DFT results

stibnite Sb2S3 (-1% strain applied along the [001] axis) was studied in r2SCAN+D3(BJ), where its strain energy per atom equals 0.281 meV per atom and its σ_uniaxial (tensile > 0) equals -0.383 GPa.
rhombohedral CoPdNi2 (R3m, #160) (+2.4% (0001) biaxial strain) was studied in EAM (force field), where its strain energy per atom equals 11.35 meV per atom and its mean biaxial stress (tension positive) equals 5.800 GPa.